Relaxed structures from a DFT study of Al on Mg's site next to N on O's site in MgO (Fm-3m)

They can include metastable forms and reference structures, such as a clean host or a free molecule. Learned potentials proposed many of the starting structures, and made any amorphous part.

A periodic cell (AlMg79NO79), relaxed in DD-r2SCAN (33.3% exact exchange):
160
Lattice="4.1658 8.3316 -8.3316 8.3316 8.3316 4.1658 8.3316 -8.3316 4.1658" pbc="T T T"
Mg 4.166 6.25 -6.251
Mg 6.248 8.332 -6.311
O 6.248 6.231 -6.233
O 8.349 8.332 -6.234
O 8.331 2.081 -4.166
Mg 10.416 2.085 -4.162
O 12.469 2.11 -4.168
O 2.081 4.159 -4.158
Mg 4.166 4.166 -4.167
O 6.248 4.162 -4.161
Mg 8.33 4.167 -4.166
O 10.409 4.173 -4.164
Mg 12.495 4.164 -4.163
O 4.162 6.246 -4.162
O 8.333 6.249 -4.16
O 12.496 6.249 -4.163
Mg 6.247 6.254 -4.171
Mg 10.412 6.25 -4.167
O 6.25 8.332 -4.165
Mg 8.326 8.332 -4.172
O 10.417 8.332 -4.162
O 8.333 10.415 -4.16
Mg 10.412 10.413 -4.167
O 12.496 10.414 -4.163
O 10.409 12.49 -4.164
Mg 12.495 12.499 -4.163
O 12.469 14.553 -4.168
Mg 6.252 0 -2.082
O 8.332 0 -2.085
Mg 10.417 0 -2.082
O 12.48 0 -2.067
O 2.082 2.001 -2.112
Mg 4.169 2.087 -2.078
O 6.243 2.075 -2.086
Mg 8.332 2.083 -2.082
O 10.409 2.086 -2.079
Mg 12.497 2.082 -2.085
O 14.58 2.101 -2.067
O 4.157 4.161 -2.085
Mg 6.247 4.166 -2.083
O 8.331 4.166 -2.081
Mg 10.413 4.166 -2.081
O 12.493 4.172 -2.079
Mg 14.58 4.163 -2.083
O 16.665 4.172 -2.08
O 6.247 6.25 -2.082
Mg 8.328 6.248 -2.083
Mg 12.498 6.247 -2.081
O 14.578 6.25 -2.084
O 10.413 6.262 -2.07
Mg 6.247 8.332 -2.085
O 8.343 8.332 -2.071
Mg 10.412 8.332 -2.094
O 12.484 8.332 -2.07
Mg 14.578 8.332 -2.082
O 16.661 8.332 -2.082
Mg 8.328 10.416 -2.083
O 10.413 10.401 -2.07
Mg 12.498 10.417 -2.081
O 14.578 10.414 -2.084
Mg 10.413 12.497 -2.081
O 12.493 12.492 -2.079
Mg 14.58 12.501 -2.083
O 16.665 12.491 -2.08
N 2.082 0 -0.106
Mg 6.246 -2.084 0.002
O 8.329 -2.084 0
Mg 10.414 -2.081 0
Mg 0.027 0 0.011
Mg 4.137 0 0.01
O 6.24 0 -0.012
Mg 8.329 0 0
O 10.409 0 0.004
Mg 12.501 0 -0.005
Mg 2.082 2.055 0.011
O 4.192 2.11 -0.003
Mg 6.246 2.085 0.002
O 8.329 2.084 0
Mg 10.414 2.081 0
O 12.493 2.086 0.004
Mg 14.579 2.078 -0.005
Mg 4.166 4.164 0.002
O 6.254 4.173 -0.001
Mg 8.33 4.167 -0.001
O 10.412 4.173 0.008
Mg 12.498 4.165 -0.001
O 14.579 4.17 0.005
Mg 16.661 4.164 0
Mg 6.248 6.249 -0.001
Mg 10.414 6.248 0.001
Mg 14.58 6.247 -0.001
Mg 18.747 6.247 0.003
O 8.332 6.251 -0.001
O 12.496 6.25 0
O 16.663 6.251 0
Mg 8.33 8.332 0
Mg 12.497 8.332 0.001
O 14.575 8.332 0.006
Mg 16.666 8.332 0.001
O 18.754 8.332 -0.01
Mg 10.414 10.415 0.001
O 12.496 10.413 0
Mg 14.58 10.416 -0.001
O 10.414 8.332 0.132
Mg 6.248 -4.166 2.084
O 8.339 -4.171 2.081
Mg 10.413 -4.162 2.085
Mg 4.164 -2.082 2.08
O 6.254 -2.086 2.085
Mg 8.33 -2.083 2.083
O 10.412 -2.083 2.084
Mg 12.495 -2.082 2.082
Mg 6.245 0 2.081
O 8.328 0 2.083
Mg 10.413 0 2.082
O 12.496 0 2.086
Mg 4.164 2.082 2.08
O 6.253 2.086 2.085
Mg 8.33 2.083 2.083
O 10.412 2.083 2.085
Mg 12.495 2.082 2.082
O 14.578 2.082 2.084
Mg 6.248 4.166 2.084
O 8.339 4.172 2.081
Mg 10.413 4.163 2.085
O 12.488 4.171 2.081
Mg 14.579 4.165 2.083
O 16.662 4.166 2.084
Mg 8.327 6.245 2.088
Mg 12.501 6.245 2.088
Mg 16.663 6.249 2.083
O 18.741 6.246 2.087
O 6.253 6.258 2.08
O 10.414 6.331 2.054
O 14.575 6.257 2.08
O 8.413 8.332 2.054
O 12.415 8.332 2.054
Al 10.413 8.332 2.172
O 10.413 -4.174 4.156
Mg 10.413 -2.085 4.166
O 12.496 -2.082 4.166
Mg 8.329 0 4.165
O 10.41 0 4.169
Mg 12.495 0 4.166
O 14.584 0 4.172
Mg 10.413 2.085 4.166
O 12.496 2.083 4.166
Mg 14.58 2.083 4.164
O 16.663 2.081 4.165
O 10.413 4.174 4.156
Mg 12.498 4.168 4.168
O 14.585 4.159 4.165
Mg 16.661 4.165 4.165
O 12.524 6.222 4.163
Mg 10.414 6.277 4.177
Mg 12.497 -2.083 6.249
Mg 12.497 2.083 6.249
O 14.585 2.074 6.246
Mg 14.576 0 6.251
Mg 16.658 2.087 6.254

A periodic cell (AlMg79NO79, charge +2, net moment 2 μB), relaxed in r2SCAN:
160
Lattice="4.2038 8.4076 -8.4076 8.4076 8.4076 4.2038 8.4076 -8.4076 4.2038" pbc="T T T"
O 8.391 4.217 -6.31
Mg 4.196 6.296 -6.301
Mg 8.415 6.296 -6.3
O 6.306 6.437 -6.312
O 8.276 8.407 -6.312
Mg 8.415 10.519 -6.3
Al 6.307 8.407 -6.228
O 6.306 8.407 -4.328
O 8.402 2.105 -4.202
Mg 10.486 2.111 -4.206
O 2.105 4.205 -4.207
Mg 4.201 4.202 -4.203
O 6.303 4.214 -4.216
Mg 8.406 4.203 -4.201
O 10.513 4.2 -4.206
Mg 12.602 4.228 -4.207
O 4.213 6.313 -4.211
Mg 6.305 6.287 -4.182
O 8.399 6.312 -4.211
Mg 10.509 6.306 -4.202
Mg 8.425 8.408 -4.183
O 10.496 8.408 -4.221
O 8.399 10.504 -4.211
Mg 10.509 10.509 -4.203
O 10.513 12.615 -4.206
Mg 12.602 12.587 -4.207
O 8.401 0 -2.1
Mg 10.47 0 -2.095
O 12.745 0 -2.11
O 14.713 1.97 -2.109
O 2.1 2.095 -2.085
Mg 4.204 2.105 -2.112
O 6.298 2.101 -2.096
Mg 8.403 2.105 -2.102
O 10.524 2.087 -2.109
Mg 12.603 2.111 -2.097
O 4.202 4.203 -2.097
Mg 6.305 4.202 -2.101
O 8.406 4.203 -2.104
Mg 10.509 4.205 -2.103
O 12.626 4.191 -2.109
Mg 14.712 4.247 -2.093
O 16.799 4.191 -2.106
O 6.306 6.317 -2.11
Mg 8.41 6.302 -2.1
O 10.508 6.305 -2.107
Mg 12.609 6.313 -2.104
O 14.711 6.312 -2.1
Mg 16.811 6.312 -2.101
O 8.394 8.408 -2.113
Mg 10.511 8.408 -2.104
O 12.606 8.408 -2.106
Mg 14.711 8.408 -2.102
O 16.814 8.408 -2.098
Mg 8.41 10.513 -2.1
O 10.508 10.511 -2.107
Mg 12.609 10.502 -2.104
O 14.711 10.503 -2.1
Mg 16.811 10.503 -2.101
Mg 10.509 12.611 -2.103
O 12.626 12.625 -2.109
Mg 14.712 12.569 -2.093
Mg 6.327 -2.111 -0.002
O 8.412 -2.102 -0.001
Mg 10.51 -2.103 -0.001
Mg 4.32 0 -0.017
O 6.318 0 0.014
Mg 8.416 0 0.001
O 10.524 0 -0.017
Mg 12.595 0 0.021
O 4.174 2.074 0.005
Mg 6.327 2.111 -0.002
O 8.412 2.102 -0.001
Mg 10.51 2.103 -0.001
O 12.62 2.095 -0.007
Mg 14.713 2.12 0.022
Mg 2.101 2.222 -0.02
Mg 4.212 4.228 -0.001
O 6.299 4.199 0.002
Mg 8.41 4.204 -0.002
O 10.513 4.203 -0.003
Mg 12.609 4.205 0
O 14.71 4.194 -0.013
Mg 16.813 4.205 0.002
Mg 6.307 6.307 0.003
O 8.408 6.307 0.002
Mg 10.509 6.302 -0.011
O 12.607 6.306 0.001
Mg 14.709 6.311 0.001
O 16.809 6.303 0.001
Mg 18.894 6.296 -0.002
Mg 8.405 8.408 -0.006
O 10.505 8.408 -0.005
Mg 12.612 8.408 -0.011
O 14.705 8.408 0.005
Mg 16.801 8.408 -0.002
O 18.902 8.408 0.014
Mg 20.9 8.408 -0.021
Mg 10.509 10.514 -0.011
O 12.607 10.51 0.001
Mg 14.709 10.505 0.001
N 2.1 0.001 0.173
Mg 6.305 -4.204 2.102
O 8.409 -4.204 2.106
Mg 10.51 -4.185 2.088
O 6.292 -2.087 2.096
Mg 8.414 -2.099 2.101
O 10.515 -2.098 2.099
Mg 12.611 -2.1 2.105
Mg 6.346 0 2.111
O 8.416 0 2.098
Mg 10.512 0 2.104
O 12.628 0 2.091
Mg 14.714 0 2.13
O 6.292 2.087 2.096
Mg 8.414 2.099 2.101
O 10.515 2.098 2.099
Mg 12.611 2.1 2.105
O 14.714 2.09 2.093
Mg 6.305 4.204 2.102
O 8.409 4.204 2.107
Mg 10.51 4.185 2.088
O 12.609 4.205 2.106
Mg 14.712 4.205 2.103
O 16.814 4.205 2.1
O 6.307 6.306 2.11
Mg 8.404 6.302 2.092
O 10.508 6.314 2.12
Mg 12.612 6.303 2.092
O 14.706 6.307 2.108
Mg 16.811 6.303 2.101
O 18.931 6.321 2.095
O 8.415 8.408 2.12
Mg 10.507 8.408 2.051
O 12.598 8.408 2.121
Mg 14.725 8.408 2.09
O 8.435 -6.333 4.208
O 10.509 -4.188 4.216
O 8.404 -2.098 4.2
Mg 10.51 -2.087 4.203
O 12.615 -2.099 4.205
Mg 8.413 0 4.205
O 10.513 0 4.201
Mg 12.61 0 4.207
O 14.717 0 4.21
O 8.404 2.098 4.2
Mg 10.51 2.087 4.203
O 12.615 2.099 4.205
Mg 14.714 2.101 4.207
O 16.815 2.101 4.205
O 10.509 4.188 4.216
Mg 12.619 4.18 4.203
O 14.707 4.208 4.206
Mg 16.818 4.204 4.202
Mg 10.508 6.186 4.185
O 8.435 6.333 4.209
O 12.581 6.334 4.209
Mg 14.695 0 6.294
O 14.714 2.102 6.313
Mg 16.811 2.106 6.296

A periodic cell (AlMg79NO79, charge +1, net moment 1 μB), relaxed in r2SCAN:
160
Lattice="4.2038 8.4076 -8.4076 8.4076 8.4076 4.2038 8.4076 -8.4076 4.2038" pbc="T T T"
O 8.409 4.204 -6.301
Mg 4.202 6.302 -6.306
O 6.305 6.304 -6.307
Mg 8.407 6.305 -6.302
Mg 6.306 8.395 -6.319
O 8.408 2.103 -4.201
Mg 10.507 2.1 -4.206
O 12.608 2.112 -4.198
O 2.101 4.204 -4.204
Mg 4.203 4.204 -4.203
O 6.308 4.204 -4.199
Mg 8.406 4.204 -4.202
O 10.519 4.204 -4.194
O 4.203 6.304 -4.202
Mg 6.305 6.301 -4.204
O 8.407 6.305 -4.2
Mg 10.509 6.307 -4.202
O 12.616 6.292 -4.189
O 6.293 8.409 -4.208
Mg 8.413 8.402 -4.205
O 10.514 8.405 -4.2
Mg 12.613 8.406 -4.2
O 8.405 10.506 -4.21
Mg 10.512 10.509 -4.204
O 10.51 12.612 -4.206
Mg 12.611 12.611 -4.202
Mg 6.308 0.013 -2.087
O 8.41 0.006 -2.098
Mg 10.508 -0.001 -2.103
O 12.609 0.007 -2.092
O 2.098 2.1 -2.105
Mg 4.202 2.105 -2.103
O 6.307 2.104 -2.099
Mg 8.408 2.102 -2.102
O 10.512 2.106 -2.098
Mg 12.606 2.089 -2.114
O 14.708 2.076 -2.127
O 4.201 4.204 -2.1
Mg 6.303 4.204 -2.101
O 8.419 4.204 -2.086
Mg 10.5 4.203 -2.112
Mg 14.726 4.162 -2.147
O 6.305 6.307 -2.1
Mg 8.406 6.307 -2.103
O 10.512 6.302 -2.096
Mg 12.612 6.307 -2.102
O 14.708 6.274 -2.069
Mg 16.815 6.301 -2.097
Mg 6.306 8.405 -2.105
O 8.403 8.41 -2.103
Mg 10.508 8.409 -2.104
O 12.616 8.394 -2.087
Mg 14.716 8.411 -2.097
O 16.811 8.407 -2.101
Mg 8.407 10.515 -2.108
O 10.509 10.509 -2.103
Mg 12.612 10.513 -2.102
O 14.715 10.509 -2.101
Mg 16.815 10.51 -2.099
Mg 10.512 12.613 -2.102
O 12.614 12.611 -2.103
Mg 14.712 12.611 -2.098
O 12.599 4.2 -1.992
Mg 6.309 -2.087 0.013
O 8.41 -2.098 0.004
Mg 10.51 -2.104 0.002
O 2.1 -0.008 -0.008
Mg 4.203 0 0
O 6.307 0.008 0.007
Mg 8.41 0.002 0.004
O 10.521 0.009 0.002
Mg 12.607 -0.022 -0.001
Mg 2.102 2.088 -0.013
O 4.202 2.099 -0.005
Mg 6.305 2.104 0.002
O 8.421 2.117 0.002
Mg 10.501 2.091 0
Mg 14.727 2.054 -0.041
O 12.6 2.213 -0.003
Mg 4.207 4.201 -0.005
O 6.304 4.204 0.001
Mg 8.386 4.204 0.001
O 10.644 4.204 0.001
Al 12.603 4.204 0
N 14.585 4.204 0
Mg 16.82 4.204 0
O 12.6 6.195 0.004
Mg 6.301 6.306 0
O 8.417 6.294 0
Mg 10.499 6.317 0
O 16.813 6.309 0.006
Mg 18.918 6.306 0.001
Mg 14.727 6.354 0.042
Mg 8.405 8.411 -0.003
O 10.517 8.4 -0.002
Mg 12.607 8.43 0.002
O 14.702 8.406 0.006
Mg 16.821 8.414 0.003
O 18.919 8.409 0
Mg 10.507 10.513 -0.003
O 12.611 10.511 0
Mg 14.713 10.515 0.002
O 12.599 4.207 1.992
Mg 6.305 -4.202 2.104
O 8.405 -4.204 2.099
Mg 10.509 -4.206 2.097
O 6.307 -2.102 2.106
Mg 8.41 -2.101 2.102
O 10.51 -2.101 2.105
Mg 12.611 -2.105 2.102
O 4.204 -0.006 2.101
Mg 6.308 0.001 2.106
O 8.412 -0.001 2.106
Mg 10.509 -0.001 2.106
O 12.614 0.013 2.09
Mg 4.211 2.094 2.094
O 6.309 2.103 2.102
Mg 8.408 2.099 2.106
O 10.514 2.105 2.1
Mg 12.612 2.101 2.103
O 14.708 2.133 2.07
O 4.201 4.198 2.099
Mg 6.305 4.203 2.103
O 8.419 4.204 2.089
Mg 10.5 4.204 2.113
Mg 14.727 4.246 2.147
O 16.813 4.21 2.103
O 6.305 6.305 2.1
Mg 8.405 6.308 2.104
O 10.51 6.301 2.097
Mg 12.606 6.318 2.114
O 14.709 6.331 2.127
Mg 16.823 6.314 2.11
O 18.919 6.308 2.104
O 8.405 8.408 2.098
Mg 10.505 8.407 2.1
O 12.609 8.4 2.09
Mg 8.403 -4.206 4.183
O 10.495 -4.209 4.207
Mg 10.511 -2.106 4.202
O 12.606 -2.102 4.206
O 10.511 -0.006 4.212
Mg 12.611 0 4.204
O 14.711 0.006 4.195
O 8.411 2.101 4.206
Mg 10.508 2.1 4.206
O 12.614 2.115 4.191
Mg 14.714 2.106 4.205
O 16.81 2.104 4.198
O 10.52 4.203 4.196
Mg 12.607 4.206 4.225
O 14.7 4.209 4.2
Mg 16.821 4.207 4.207
O 8.408 6.305 4.203
Mg 10.506 6.305 4.203
O 12.61 6.295 4.197
Mg 8.405 8.405 4.201
Mg 14.711 0 6.305
O 14.711 2.104 6.304
Mg 16.812 2.101 6.301

A periodic cell (AlMg79NO79), relaxed in r2SCAN:
160
Lattice="4.2038 8.4076 -8.4076 8.4076 8.4076 4.2038 8.4076 -8.4076 4.2038" pbc="T T T"
Mg 6.305 8.408 -6.369
Mg 4.204 6.307 -6.308
O 6.305 6.288 -6.29
O 8.424 8.408 -6.291
O 8.408 2.1 -4.204
Mg 10.511 2.104 -4.201
O 12.583 2.129 -4.206
O 2.1 4.197 -4.196
Mg 4.204 4.204 -4.205
O 6.305 4.2 -4.199
Mg 8.406 4.205 -4.204
O 10.504 4.212 -4.202
Mg 12.609 4.202 -4.201
O 4.2 6.303 -4.2
Mg 6.304 6.311 -4.209
O 8.409 6.306 -4.198
Mg 10.507 6.307 -4.205
O 12.61 6.306 -4.201
O 6.307 8.408 -4.203
Mg 8.401 8.408 -4.211
O 10.512 8.408 -4.2
O 8.409 10.51 -4.198
Mg 10.507 10.508 -4.205
O 12.61 10.509 -4.201
O 10.504 12.604 -4.202
Mg 12.609 12.614 -4.201
O 12.583 14.686 -4.206
Mg 6.31 0 -2.101
O 8.409 0 -2.104
Mg 10.513 0 -2.101
O 12.594 0 -2.086
O 2.101 2.02 -2.13
Mg 4.208 2.106 -2.097
O 6.3 2.094 -2.105
Mg 8.408 2.102 -2.101
O 10.504 2.105 -2.098
Mg 12.611 2.101 -2.104
O 14.713 2.12 -2.086
O 4.194 4.199 -2.104
Mg 6.304 4.205 -2.102
O 8.407 4.204 -2.1
Mg 10.508 4.204 -2.1
O 12.607 4.21 -2.098
Mg 14.713 4.2 -2.102
O 16.817 4.21 -2.099
O 6.304 6.307 -2.101
Mg 8.404 6.305 -2.101
O 10.508 6.32 -2.089
Mg 12.612 6.304 -2.1
O 14.711 6.307 -2.103
Mg 6.304 8.408 -2.104
O 8.419 8.408 -2.09
Mg 10.507 8.408 -2.113
O 12.598 8.408 -2.089
Mg 14.711 8.408 -2.101
O 16.812 8.408 -2.101
Mg 8.404 10.511 -2.101
O 10.508 10.496 -2.089
Mg 12.611 10.512 -2.099
O 14.711 10.509 -2.103
Mg 10.508 12.611 -2.1
O 12.607 12.606 -2.098
Mg 14.713 12.615 -2.102
O 16.817 12.605 -2.1
N 2.101 0 -0.107
Mg 6.303 -2.103 0.002
O 8.405 -2.103 0
Mg 10.509 -2.1 0
Mg 0.029 0 0.011
Mg 4.174 0 0.01
O 6.297 0 -0.012
Mg 8.406 0 0
O 10.505 0 0.004
Mg 12.615 0 -0.005
Mg 2.101 2.073 0.011
O 4.23 2.129 -0.003
Mg 6.303 2.104 0.002
O 8.405 2.103 0
Mg 10.509 2.1 0
O 12.607 2.105 0.004
Mg 14.712 2.097 -0.005
Mg 4.204 4.202 0.002
O 6.311 4.211 -0.001
Mg 8.406 4.205 -0.001
O 10.507 4.211 0.008
Mg 12.612 4.204 -0.001
O 14.712 4.208 0.005
Mg 16.813 4.202 0
Mg 6.306 6.306 -0.001
O 8.408 6.308 -0.001
Mg 10.509 6.306 0.001
O 12.611 6.307 0
Mg 14.713 6.304 -0.001
O 16.815 6.308 0
Mg 18.919 6.304 0.003
Mg 8.406 8.408 0.001
Mg 12.611 8.408 0.001
O 14.708 8.408 0.006
Mg 16.818 8.408 0.001
O 18.925 8.408 -0.01
Mg 10.509 10.51 0.001
O 12.611 10.508 0
Mg 14.713 10.511 -0.001
O 10.509 8.408 0.132
Mg 6.305 -4.204 2.103
O 8.415 -4.21 2.1
Mg 10.508 -4.2 2.104
Mg 4.202 -2.101 2.099
O 6.31 -2.105 2.104
Mg 8.406 -2.102 2.102
O 10.507 -2.102 2.103
Mg 12.61 -2.101 2.101
Mg 6.302 0 2.1
O 8.404 0 2.101
Mg 10.508 0 2.101
O 12.61 0 2.105
Mg 4.202 2.101 2.099
O 6.31 2.105 2.104
Mg 8.406 2.102 2.102
O 10.507 2.102 2.103
Mg 12.61 2.101 2.101
O 14.711 2.101 2.103
Mg 6.305 4.204 2.103
O 8.415 4.21 2.1
Mg 10.508 4.2 2.104
O 12.602 4.209 2.1
Mg 14.712 4.203 2.102
O 16.814 4.204 2.103
O 6.31 6.315 2.099
Mg 8.402 6.302 2.107
Mg 12.615 6.302 2.107
O 14.708 6.314 2.099
Mg 16.816 6.306 2.102
O 18.912 6.303 2.106
O 10.509 6.388 2.074
O 8.489 8.408 2.073
O 12.529 8.408 2.073
Al 10.509 8.408 2.196
O 10.508 -4.212 4.194
Mg 10.508 -2.104 4.204
O 12.61 -2.101 4.204
Mg 8.405 0 4.203
O 10.505 0 4.207
Mg 12.609 0 4.204
O 14.717 0 4.21
Mg 10.508 2.104 4.204
O 12.61 2.102 4.204
Mg 14.713 2.102 4.202
O 16.815 2.1 4.203
O 10.508 4.212 4.194
Mg 12.612 4.206 4.206
O 14.718 4.197 4.203
Mg 16.814 4.203 4.203
Mg 10.509 6.335 4.215
O 12.638 6.278 4.201
Mg 12.611 -2.102 6.306
Mg 14.709 0 6.308
Mg 12.611 2.102 6.306
O 14.718 2.093 6.303
Mg 16.81 2.106 6.311
